compound  space group  case  method  remark  result
zincite (ZnO)  -  Cd–vacancy pair moving on the Zn sublattice, path: the lowest for long-range travel, charge -2  DFT-HSE06  not checked against measurements  migration barrier 1.15 eV
Nb₄N₃  No. 139  Y diffusion via vacancies, on the Nb sublattice, in a pair with one Nb vacancy  RPBE on r2SCAN geometries  not checked against measurements; activation energies built on it missed their lab check  migration barrier (within the (001) plane) 3.59 eV; upper bound on the migration barrier (in all three dimensions) 4.30 eV; top of the highest hop in which the guest moves (above the lowest guest-vacancy pair) 3.59 eV
TiTaN2  I41/amd  Cd migration by the interstitial mechanism, an ordered alloy  RPBE on r2SCAN geometries  not checked against measurements  migration barrier (along [100]) 1.27 eV; migration barrier (in all three dimensions) 1.63 eV; solution energy at the highest saddle (against bulk Cd) 12.94 eV; energy of the true interstitial above the lowest form, where it takes a host atom's site 0.30 eV; migration barrier as a true interstitial, never resting on a host atom's site 1.32 eV
AlSc  No. 221  Bi diffusion via vacancies, initial configuration Bi on Sc site plus V(Sc), ground-state pair has Bi shifted to the Al site  PBEsol on r2SCAN geometries  not checked against measurements; the whole cell distorts, so it may depend on the cell's size; an upper bound; activation energies built on it missed their lab check  migration barrier (in all three dimensions) 1.61 eV; top of the highest hop in which the guest moves (above the lowest guest-vacancy pair) 1.53 eV